Calculations on the gas-phase oxidative addition RuCl4 + H2O → RuH(OH)Cl4 with ωB97X-D3(BJ) (remark: a ground state's spin is unsure) yield an atomic charge of Ru in the first reactant from Hirshfeld population analysis of 0.51 e.
Calculations on the gas-phase addition of SiH4 to RuOF4 to form RuH(SiH3O)F4 with ωB97X-D3(BJ) yield an atomic charge of Ru in the first reactant from Hirshfeld population analysis of 1.00 e, a r(Si-H) for the reacting bond of reactant 2 of 1.48 Å, a Mayer bond order of the second reactant's reacting silicon–hydrogen bond of 0.96 and a Hirshfeld charge of the silicon atom in the second reactant of 0.29 e.